Simulation summary

Calculations on CsCl-type RhIn (#221) with DFT (r2SCAN) (remark: the lattice has imaginary phonons at 295 K in one or more functionals) yield a unit-cell parameter a of 3.205 angstrom. Experimentally, RhIn (Pm-3m) has a = 3.2 Å (CsCl type (B2)). Calculations on Ti-alloyed polar Pca2₁ HfO2 with Ti on 6.25% of cation sites ((111) thin film under -3% biaxial strain, one quasirandom Hf30Ti2O64 supercell) with r2SCAN+rVV10 (remark: not checked against measurements) yield an a lattice parameter of 5.151 angstrom, a unit-cell edge b of 4.945 angstrom and a unit-cell edge c of 4.978 angstrom. With DFT-PBEsol, we obtain for TiO2 in its rutile form ((110) film at -2% biaxial strain, space group Imma, the ideal rutile cell's axes a ≤ b) (remark: not checked against measurements) a unit cell parameter a of 4.580 angstrom, a cell parameter along the b axis of 4.580 angstrom, a cell parameter along the c axis of 2.880 angstrom, a unit-cell volume per formula unit (V/Z) of 30.19 Å3 and a max(abs(α − 90°), abs(β − 90°), abs(γ − 90°)) of 2.0 °. With r2SCAN+rVV10, we obtain for Ga0.75Sc0.25N, layered hexagonal, buckling suppressed by constraint, La dopant on 12.5% of cation sites (relaxed lattice parameters and positions (zero stress), one Ga30Sc12La6N48 SQS, no configurational averaging) (remark: not checked against measurements) an a lattice parameter of 3.526 angstrom and a unit-cell edge c of 4.744 angstrom. Calculations on beryllium-doped ZrO2 in the polar Pca2_1 phase, Be on 3.12% of cation sites with compensating V_O on 1.56% of O sites ((001) thin film under -2% biaxial strain, one quasirandom Zr31BeO63 supercell) with DFT-PBEsol (remark: not checked against measurements) yield an a lattice parameter of 5.148 angstrom, a unit-cell edge b of 4.967 angstrom and a unit-cell edge c of 5.136 angstrom. With DFT (LDA), we obtain for GaN, layered hexagonal, buckling suppressed by constraint, Nd dopant on 4.17% of cation sites (relaxed lattice parameters and positions (zero stress), one Ga46Nd2N48 SQS, no configurational averaging) (remark: not checked against measurements) an a lattice parameter of 3.316 angstrom and a unit-cell edge c of 4.691 angstrom. With DFT (r2SCAN), we obtain for intermetallic Li13Sn5 (#164) a unit-cell parameter a of 4.685 angstrom and a unit-cell edge length c of 17.054 angstrom. Measurements on Li13Sn5 (P-3m1) find a = 4.7, c = 17.12 Å (trigonal). Calculations on C36 TiCr2 with DFT (r2SCAN) yield a unit-cell parameter a of 4.836 angstrom and a unit-cell edge length c of 15.686 angstrom. Experiment gives it a = 4.932, c = 16.01 Å (MgNi2 type (C36)). With r2SCAN+rVV10, we obtain for GaN in the flat-layer P6_3/mmc-type hexagonal structure (planarity imposed), with Ca on 25% and Hf on 25% of cation sites (relaxed lattice parameters and positions (zero stress), one Ga24Ca12Hf12N48 SQS, no configurational averaging) (remark: not checked against measurements) an a lattice parameter of 3.600 angstrom and a unit-cell edge c of 4.670 angstrom. Calculations on Ce-alloyed polar Pca2₁ HfO2 with Ce on 6.25% of cation sites ((001) thin film under -2% biaxial strain, one quasirandom Hf30Ce2O64 supercell) with DFT (LDA) (remark: not checked against measurements) yield an a lattice parameter of 5.096 angstrom, a unit-cell edge b of 4.906 angstrom and a unit-cell edge c of 5.102 angstrom. Calculations on zinc-blende AlN co-doped with 4.17% Ca on the cation sublattice and 4.17% O on the anion sublattice (relaxed lattice parameters and positions (zero stress), one Al46Ca2N46O2 SQS, no configurational averaging) with DFT-PBEsol (remark: not checked against measurements) yield an a lattice parameter of 4.406 angstrom. With DFT (LDA), we obtain for GaN in the flat-layer P6_3/mmc-type hexagonal structure (planarity imposed), with Zn on 16.7% and Zr on 16.7% of cation sites (relaxed lattice parameters and positions (zero stress), one Ga32Zn8Zr8N48 SQS, no configurational averaging) (remark: not checked against measurements) an a lattice parameter of 3.367 angstrom and a unit-cell edge c of 4.659 angstrom.